Simulation summary

According to BEEF-vdW on rev-vdW-DF2 geometries, an ordered monolayer of the sulfonic acid C6H6O3S (R-SO3H → RSO3* + H*, R = phenyl, H* on a surface anion) on clean RuO2(110) (1-molecule cell, 2.55 molecules/nm²) (remark: not checked against measurements; r2SCAN+rVV10's magnetism here may be an artefact; without spin, though the layer may be magnetic) has a grafting energy per molecule from the vapour onto the ungrafted surface (favourable when negative) of -2.84 eV.
According to HISS, interstitial H in amorphous In-Mg oxide (In:Mg = 5:1) (remark: a learned potential made the glass; not checked against measurements; in r2SCAN it would probably ionise first at some sites) has a std. dev. of the lowest single-hop energy barrier over sites, H migration among metal sites, charge state -1 of 0.50 eV.
At the r2SCAN+rVV10//rev-vdW-DF2 level, the reaction MoHCp2* → MoCp2* + H* on Si-terminated Mo5Si3(110) (remark: the same calculation in rev-vdW-DF2 missed its lab check) shows a barrier height from the adsorbed reactant to the transition state of 0.65 eV.
According to r2SCAN+rVV10, a gain peak (mostly the symmetric C-H stretch of CH3 bonded to N; the lower in wavenumber of 2 such) in the infrared difference spectrum (after less before, reacting groups only, field normal to the surface, 20 cm-1 line width) of the step Hf(NMe2)4 → Hf(NMe2)3* + NMe2* on bare Al(111) (1.1 nm² cell) (remark: not checked against measurements; the product may have lower forms) has an IR intensity increase ΔI per cell, as one line of the same peak height of 49 km/mol.
According to LAK on r2SCAN geometries, an O atom (bonded to 3 Ga; 2.95 Å from the defect) at an O vacancy with two H 4.2 and 7.2 Å away (charge +2; as one H on metal and a hydroxyl; the missing O was bonded to 3 Ga; the metals nearest to the vacant site are Ga at 1.9 Å, Ga at 2.2 Å, Ga at 2.3 Å, Ga at 3.0 Å and Ga at 3.0 Å) in a-InGaO (In:Ga = 1:5) (remark: such values missed their lab check; a learned potential made the glass) has an electric quadrupole coupling constant C_Q of the O-17 nucleus of 6.75 MHz.
At the HSE06 on r2SCAN geometries level, an O atom (bonded to 1 In, 1 Ga and 2 Zn; 2.91 Å from the defect) at an O vacancy (charge 0; the missing O was bonded to 2 Ga and 1 Zn; nearest metals Ga at 0.9 Å, Ga at 2.0 Å, Zn at 2.2 Å, Zn at 2.9 Å and Ga at 3.2 Å) in non-crystalline In–Ga–Zn oxide with [In]:[Ga]:[Zn] = 2:3:1 (remark: such values missed their lab check; a learned potential made the glass; includes a lasting rearrangement of the glass) shows an electric quadrupole coupling constant C_Q of the O-17 nucleus of 2.97 MHz.
According to RPBE, cubic BAs in F-43m, cubic (under (110)[001] shear, all other stress components relaxed) has a true shear stress at a shear strain of 21% of 25.9 GPa, a true shear stress at a shear strain of 23.2% of 26.3 GPa, a true shear stress at a shear strain of 24.5% of 26.2 GPa, a true shear stress at a shear strain of 25.4% of 25.8 GPa, a true shear stress at a shear strain of 26.2% of 24.8 GPa and a true shear stress at a shear strain of 28% of -1.27 GPa.
At the HSE06 level, an O vacancy near the interface of monoclinic ZrO2(001) on amorphous SiO2 (0.8 Å into the monoclinic ZrO2 from interface 2, at a site bonded to 2 Zr) (remark: one site in one model; this method missed its lab check) shows an isotropic Zr-91 hyperfine coupling constant of the atom with the largest spin density, charge state +1 of -297.3 MHz.
At the rev-vdW-DF2 level, H2O(ads) → OH(ads) + H(ads) on Mo(110) at a C6H6 precoverage of 1.7 nm⁻² (slab area 1.75 × 10⁻¹⁴ cm² per cell) (remark: this method missed its lab check on clean surfaces' barriers; the clean surface's cell may differ in width) shows an E_TS(covered) − E_TS(clean), both relative to the gas phase of 0.09 eV.
At the transition-state theory on r2SCAN+rVV10 level, an individual ruthenium adatom on a two-monolayer pseudomorphic copper film on Rh(111) (remark: not checked against measurements; the program warned about an electronic state; the slab's magnetism may be an artefact; the added element's arrangement is assumed; the prefactor is assumed, and may be tenfold off) shows an exchange rate per path with a surface atom at 25 °C of 850000 s⁻¹, an exchange rate per path with a surface atom at 100 °C of 2.6e+07 s⁻¹, an exchange rate per path with a surface atom at 250 °C of 1.3e+09 s⁻¹ and an exchange rate per path with a surface atom at 400 °C of 1.3e+10 s⁻¹.
According to HSE06 on r2SCAN geometries, a Zn atom (bonded to 4 O; 3.06 Å from the defect) at interstitial H (charge +1; as a hydroxyl; nearest metals Ga at 2.4 Å, Zn at 2.4 Å, Ga at 3.0 Å, Zn at 3.1 Å and Zn at 3.5 Å) in amorphous Ga-Zn oxide (Ga:Zn = 1:1) (remark: such values missed their lab check; a learned potential made the glass) has a ⁶⁷Zn C_Q of 38.0 MHz.
At the PBEsol on r2SCAN geometries level, vacancy-mediated Nb diffusion in orthorhombic Mo2C in Pbcn, orthorhombic (on the Mo site, paired with a V_Mo, axes a < c < b, rich limits from the pure elements or spontaneous vacancy formation, competing phases ignored) (remark: the same calculation in r2SCAN missed its lab check; diffusion in real samples may be far faster) shows an activation energy of diffusion with equilibrium vacancies, Mo-rich of 5.64 eV and an activation energy of diffusion with equilibrium vacancies, C-rich of 5.34 eV.
At the RPBE//rev-vdW-DF2 level, the reaction Cu(Cp)* → Cu* + (Cp)* on Cu(111) shows a barrier height from the adsorbed reactant to the transition state of 1.09 eV.
According to RPBE on rescaled r2SCAN geometries, the defect complex of Si_Al with off-centre O_Ni in cubic NiAl in Pm-3m, cubic (CsCl-type, supercell with 108 lattice sites, 3.29 Å apart after relaxation, sites 2.48 Å apart in the perfect lattice, no host neighbours in common, O next to 4 Al and 1 Ni atoms) (remark: not checked against measurements; may include binding to the vacancy beside O) has an E_b (positive if bound) of -0.011 eV.
At the B3LYP-D4/C-PCM level, aqueous SiF2-NH in the ring SiF2NH(SiH2NH) (reactant, before attack at the bond written as a dash) shows an internuclear distance of the scissile Si–N bond to the leaving group of 1.693 Å.
At the PW6B95-D3(BJ) on a saddle from the learned potential OrbMol-v2 level, Ir(NH2)F5 + NH3 → Ir(NH2)2F4 + HF (gas-phase protonolysis) (remark: not checked against measurements; DFT didn't confirm this saddle; strong spin-orbit coupling is left out) shows a transition-state electronic energy relative to the separated reactants (quartet path, step 1 of 2) of 81.4 kJ/mol and a transition-state electronic energy relative to the separated reactants (quartet path, step 2 of 2) of -6.7 kJ/mol.
According to HSE06, the Ca-vacancy pair (Ca_Ga–V_O) in β-Ga2O3 (charge +3, spin 1, on the Ga site with 4 O at a mean 1.84 Å and the O site with 3 Ga at a mean 1.91 Å, about C1 symmetry, nucleus: O with 3 Ga at 1.85 to 1.98 Å, 2.59 Å from the atom with the most spin) has an isotropic part of the ¹⁷O hyperfine tensor of -12.0 MHz, an anisotropic part b of the ¹⁷O hyperfine interaction (A∥ = a_iso + 2b) of -9.24 MHz, a C_Q(¹⁷O) of 3.84 MHz, a η_EFG of 0.07, a Voronoi spin population of the atom of 0.104 electrons and a N_s↑ − N_s↓ in the atom's PAW sphere of 0.004 electrons.
According to r²SCAN, Cr substituting for Zr at the cation-centred (111) coherent twin boundary in cubic ZrN in Fm-3m, cubic (remark: not checked against measurements) has a segregation energy at the site closest to the fault plane (negative = bound) of 0.498 eV, a minimum segregation energy among sites near the fault, negative if attractive of -0.070 eV and a change in fault energy per 1% of sites, estimated for a dilute random solid solution of 2.6 mJ/m².
According to LAK on r2SCAN geometries, an O atom (neighbours Ga at 1.83 Å (which has 4 O), Zn at 1.93 Å (3 O), Zn at 2.05 Å (4 O); 3.37 Å from the defect) at an O vacancy with one H 2.9 Å away (charge 0; as H on metal; the missing O was bonded to 1 Ga and 3 Zn; the metals nearest to the vacant site are Zn at 1.7 Å, Zn at 1.9 Å, Ga at 3.4 Å, Zn at 3.4 Å and Ga at 3.6 Å) in a-GaZnO (Ga:Zn = 1:2) (remark: a learned potential made the glass; this form is never the stable one in HSE06) has a N_s↑ − N_s↓ in the atom's PAW sphere of 0.004 electrons and a n_p↑ − n_p↓ within the atomic PAW sphere of 0.032 electrons.
According to LDA, Y-doped, O-deficient tetragonal HfO2 (P42/nmc) with Y on 6.25% of cation sites and compensating vacancies on 1.56% of O sites (in-plane lattice fixed to the polar phase's (111) plane at +3% biaxial strain, most stable orientation of this phase, one Hf30Y2O63 special quasirandom structure) (remark: the same calculation in r2SCAN+rVV10 missed its lab check; the tetragonal cell is distorted, and is tetragonal only on average) has a relative energy (polar Pca2_1 film = 0) of -13.3 meV per formula unit.
At the r2SCAN on r2SCAN+rVV10 geometries level, wz-AlN with V_Al at the 180° DW on (21-30) (IDB* wall with one kink per 2.5 unit cells, moving by kink propagation, q = -3, wall area per defect 123 Å²) (remark: not checked against measurements; uncorrected for its images' field, which can attract the wall) shows an energy difference between the two domains (absolute value) of 0.000 eV.
At the r²SCAN level, interstitial Ag in TiSi2 in Cmcm shows a Bader charge on Ag of -1.70 e, a magnetic moment on the Ag atom of 0 μB, an Ω_rel of 28.5 Å³, a d_min(Ag-Si) of 2.26 Å and a d_min(Ag-Ti) of 2.80 Å.
According to r²SCAN, GaSb (F-43m) with Zn on 3.12% of the Ga sites (5.5×10²⁰ cm⁻³) (periodic array of neutral dopants, at the undoped r2SCAN+rVV10 lattice) has an average linear lattice strain if the cell were allowed to relax of -0.062 % and a lattice strain Δa/a_0 normalised by the number of dopant atoms per unit volume of -1.12 Å³.
At the r2SCAN+rVV10 level, one CO2 molecule in BSG (Si30B8O72, B:Si = 4:15) (at one cell's bottleneck, in a ring of 7 Si, 3 B and 10 O atoms, centred 2.44 Å from the nearest atom of the undisturbed glass, closest contact C to O 2.69 Å, at the transition state) (remark: the glass is a bond-switching model) shows a sum of the net Bader charges of the molecule's atoms of -0.02 e, a maximum bond length in the molecule of 1.169 Å, a largest atomic displacement u_max (glass atoms only) of 0.53 Å and a host strain energy of 0.19 eV.
According to LAK on r2SCAN geometries, a Zn atom (bonded to 4 O; 3.71 Å from the defect) at an O vacancy (charge 0; the missing O was bonded to 4 Zn; nearest metals Zn at 1.6 Å, Zn at 1.7 Å, Zn at 1.8 Å, Zn at 1.8 Å and Ga at 3.5 Å) in non-crystalline In–Ga–Zn oxide with [In]:[Ga]:[Zn] = 1:1:4 (remark: such values missed their lab check; a learned potential made the glass) has a ⁶⁷Zn C_Q of -19.3 MHz.
According to binary-encounter-Bethe (BEB) theory on G0W0 levels//ωB97X-D3(BJ), gaseous SeI2 (name: selenium diiodide) (remark: not checked against measurements) has a total cross section for ionization by electron impact at 10 eV of 0.416 Å², a total cross section for ionization by electron impact at 12 eV of 2.05 Å², a total cross section for ionization by electron impact at 15 eV of 5.17 Å², a total cross section for ionization by electron impact at 20 eV of 9.13 Å², a total cross section for ionization by electron impact at 30 eV of 13.5 Å² and a total cross section for ionization by electron impact at 50 eV of 15.7 Å².
At the LAK on r2SCAN geometries level, an In atom (bonded to 6 O; 3.95 Å from the defect) at an O vacancy (charge +2; the missing O was bonded to 1 In and 2 Ga; nearest metals Ga at 2.1 Å, In at 2.1 Å, Ga at 2.6 Å, Ga at 3.0 Å and In at 3.5 Å) in amorphous In-Ga-Zn oxide (In:Ga:Zn = 1:4:1) (remark: such values missed their lab check, which had only other elements; a learned potential made the glass) shows a C_Q(¹¹⁵In) of -129 MHz.
According to RPBE-D3//r2SCAN+rVV10, trisilylamine adsorbed on β-Si3N4(0001) with 6.0 OH and 6.0 NH per nm² (coverage 0.67 × 10¹⁴ cm⁻², molecular state) (remark: not checked against measurements; the surface is metastable, as it has a lower form) has an adsorption energy (negative if bound) of -0.53 eV.
According to r2SCAN+rVV10//rev-vdW-DF2, SiHN(CH2CH(CH3)(O))(CH3)2 on a (111)-oriented Ni surface (remark: the same calculation in rev-vdW-DF2 missed its lab check) has a ΔE_form against gas-phase CH4, H2O, NH3, SiH4 and H2 of 2.49 eV.
According to PBEsol, a 4-atom niobium nucleus on the clean monoclinic HfO2(-111) surface (lowest-energy geometry found, no chemical reaction with the support) (remark: the same calculation in r2SCAN+rVV10 missed its lab check; rests on an intact structure that is metastable against reacting with the surface) has an E_b/n relative to isolated adatoms (positive = attractive) of 2.45 eV and an adatom detachment energy (one atom, final state an isolated adatom) of 3.01 eV.
At the PBEsol level, an S atom replacing Mo at the coincident-lattice interface between tetragonal MoSi2(110) and the (001) face of TiN (Γ = 1/1.06 atoms/nm², 6:12 interface supercell, twisted by 1.7°, TiN lattice strained 2.7% and -3.8%) (remark: the same calculation in r2SCAN missed its lab check; an idealized interface, with no sites tried inside the TiN) shows an effect of solute on work of separation, per solute atom, Rice-Wang (positive = cohesion-enhancing, negative = embrittling), MoSi2-side fracture surface carrying the solute of -1.71 eV.
At the RPBE//r2SCAN+rVV10 level, the reaction O-H* + O-SiHMe(OEt)* → (O)2SiHMe* + EtOH (later ligand exchange; following O-H* + SiHMe(OEt)2 → O-SiHMe(OEt)* + EtOH; the grafted Si is bonded to one O of the surface) on amorphous SiO2 with a surface OH density of 4.1 nm⁻² (simulation box cross-sectional area: 1.45 nm2) (remark: r2SCAN+rVV10 missed its lab check on barriers; one patch of a glass that a learned potential made; the reference surface relaxed to a lower form) shows an activation energy of 1.47 eV and a back-reaction barrier from the surface-bound products of 1.11 eV.